DFT results

1. initially bare Mo(100), then modified (added N: 10.1 per nm²), recoil ejection of N from the surface, kick along the outward normal to the N atom, which has 5 N-Mo bonds to the surface and is outermost, 0.79 nm² cell at 0 K, one trajectory after a recoil of 7.976 eV: r2SCAN molecular dynamics sphere-integrated magnetic moment on the N after 5.26 fs 0.00 μ_B, sphere-integrated magnetic moment on the N after 11.23 fs 0.01 μ_B, sphere-integrated magnetic moment on the N after 17.38 fs 0.67 μ_B, sphere-integrated magnetic moment on the N after 27.39 fs 1.38 μ_B, sphere-integrated magnetic moment on the N after 43.31 fs 1.65 μ_B, sphere-integrated magnetic moment on the N after 62.54 fs 1.77 μ_B